Compound	Space group	Theory	Result
CaLaPd5Ge2	P4/mmm	r2SCAN	spectral reflectance R(λ) at 450 nm 57 %; spectral reflectance R(λ) at 550 nm 54 %; spectral reflectance R(λ) at 633 nm 52 %; spectral reflectance R(λ) at 650 nm 51 %
YFe2GeSi	I4mm	r2SCAN	N_4d(EF) of Y in states/(eV·Y atom) 0.29; N_3d(EF) of Fe in states/(eV·Fe atom) 0.33; N_4s(EF) of Ge in states/(eV·Ge atom) 0.014; N_4p(EF) of Ge in states/(eV·Ge atom) 0.14; N_3p(EF) of Si in states/(eV·Si atom) 0.14
CsNa4Ag3F12	Im-3	r2SCAN	N_4d(EF) of Ag in states/(eV·Ag atom) 2.26; N_2p(EF) of F in states/(eV·F atom) 0.68
tetragonal La2Zn3Al5	P-4m2, tetragonal	r2SCAN	Al 3p electron count per atom (filled states) 2.3; Al 3p-band center vs. EF (occupied states) -3.12 eV
cubic IrPdIn2	Fm-3m, cubic	r2SCAN	minimum iridium–indium bond distance d_min 2.81 angstrom; minimum palladium–indium bond distance d_min 2.81 angstrom
trigonal RbTlHgCl6	P312, trigonal	r2SCAN+rVV10 shifted to the HSE06 gap	ordinary index no at 589 nm (E ⊥ c) 1.86; refractive index along the c axis at 589 nm 1.84
monoclinic Tl3Y2SbS6	C2/m, monoclinic	r2SCAN+rVV10	effective mass of holes at 7° to the c-axis 0.41 m₀; effective mass of holes at 7° to the bc-plane normal 0.65 m₀; hole eff. mass (b direction) 0.66 m₀
trigonal Pd2AuSn2	P3m1, trigonal	r2SCAN	color coordinate L* 83; CIE 1976 a* coordinate 1; CIELAB yellow-blue coordinate b* 9; CIELAB chroma C* 9
cubic Ti2RhGa	F-43m, cubic	r2SCAN	DOS at the Fermi level 0.61 per eV per atom
hexagonal YPt3Zn2	P6/mmm, hexagonal	r2SCAN	hyperbolic window width 0.00 eV; average imaginary part of the interband relative permittivity (800–2500 nm) 35
triclinic C19H15NO2	P-1, triclinic	r2SCAN+rVV10	C 2p electron count per atom (filled states) 2.8; centroid of the occupied C 2p PDOS (E_VBM = 0) -5.42 eV; H 1s electron count per atom (filled states) 0.7; centroid of the occupied H 1s PDOS (E_VBM = 0) -6.53 eV; O 2p electron count per atom (filled states) 4.5; centroid of the occupied O 2p PDOS (E_VBM = 0) -5.21 eV
tetragonal Zn4Al	I4/m, tetragonal	r2SCAN	interband imaginary permittivity ε″ at 3 eV 14; interband imaginary permittivity ε″ at 5 eV 1.5
monoclinic Sr2NdTaO6	P21/c, monoclinic	r2SCAN	EFG Vzz (Sr) -5.20 ×10²¹ V/m²; η of the EFG at Sr 0.18; magnitude of CQ(Sr) 38.4 MHz; highest Sr NQR frequency 6.38 MHz; EFG Vzz (Ta) 4.87 ×10²¹ V/m²; η of the EFG at Ta 0.77
tetragonal MgIn2Ga9	P4/mmm, tetragonal	r2SCAN	unscreened Drude plasma energy 8.50 eV; minimum unscreened plasma energy over polarizations 7.26 eV; lowest plasmon frequency 12.97 eV; plasmonic quality factor −ε1/ε2 at 633 nm 1.8; solar absorptance at zero transmittance 12 %; luminous transmittance T_lum for a 10 nm thin film 10 %
Nb4Ni2C	Fd-3m	r2SCAN	interband imaginary permittivity ε″ at 0.5 eV 70; interband imaginary permittivity ε″ at 0.75 eV 53; interband imaginary permittivity ε″ at 1 eV 43; interband imaginary permittivity ε″ at 1.25 eV 34; interband imaginary permittivity ε″ at 1.5 eV 30; interband imaginary permittivity ε″ at 2 eV 23
C18H6Ag2N14	P21/c	r2SCAN+rVV10	me*[010] 6.4 m₀
Sn3PS4F3	R3	r2SCAN	hole effective mass in the ab plane 2.2 m₀; hole effective mass along the c axis 1.1 m₀
triclinic C12H34Cl2N4O2P2Pt	P-1, triclinic	r2SCAN+rVV10	average Bader charge of Cl -0.78 e
orthorhombic SrAuGa	Imm2, orthorhombic	r2SCAN	elastic constant C11 102 GPa; elastic constant C12 37.6 GPa; elastic constant C13 63.6 GPa; elastic constant C22 63.3 GPa; elastic constant C23 26.9 GPa; elastic constant C33 83.9 GPa
monoclinic Ag2In2Ga	C2/m, monoclinic	r2SCAN	EFG Vzz (Ag) 6.54 ×10²¹ V/m²; η of the EFG at Ag 0.76; EFG Vzz (In) -6.97 ×10²¹ V/m²; η of the EFG at In 0.82; magnitude of CQ(In) 130 MHz; highest In NQR frequency 20.5 MHz
triclinic C13H13ClN4O	P-1, triclinic	r2SCAN+rVV10	K0 13 GPa
monoclinic Fe3O2F4	C2, monoclinic	HSE06	calculated band gap 1.3 eV
orthorhombic FeNi5Al2	Pbam, orthorhombic	r2SCAN	elastic constant C44 133 GPa; elastic constant C55 137 GPa; elastic constant C66 48.1 GPa
orthorhombic Ti2NbSb2	Cmc21, orthorhombic	r2SCAN	Sb 5p electron count per atom (filled states) 3.7; Sb 5p-band center vs. EF (occupied states) -3.63 eV
tetragonal HfP2	I4/mcm, tetragonal	r2SCAN	N_5d(EF) of Hf in states/(eV·Hf atom) 0.21; N_3p(EF) of P in states/(eV·P atom) 0.081
monoclinic Na3Mg2IrO6	C2/m, monoclinic	r2SCAN	hole eff. mass (b direction) 1.6 m₀; hole effective mass at 2° from the a axis 3.8 m₀
K2(AsF6)F2	C2/m	r2SCAN	EFG Vzz (K) -2.17 ×10²¹ V/m²; η of the EFG at K 0.50; magnitude of CQ(K) 3.17 MHz; highest K NQR frequency 1.65 MHz; EFG Vzz (As) -2.32 ×10²¹ V/m²; η of the EFG at As 0.14
orthorhombic Cs2LiMnS4	Fddd, orthorhombic	r2SCAN+rVV10	average Bader charge of Cs 0.83 e; average Bader charge of Li 0.87 e; average Bader charge of Mn 1.18 e; average Bader charge of S -0.93 e
monoclinic Na3AlCr2S6	C2/m, monoclinic	r2SCAN	mean-field critical temperature 85 K; TCW 84 K
orthorhombic CaRuAl4	Pmma, orthorhombic	r2SCAN	average Bader charge of Ca 1.33 e; average Bader charge of Ru -4.80 e; average Bader charge of Al 0.87 e
rhombohedral Na2Zn3ScF12	R-3m, rhombohedral	r2SCAN	calculated band gap 0.0 eV
MgInSn	P2/m	r2SCAN	maximum ρλ over the transport axes 11.1 ×10⁻¹⁶ Ω m²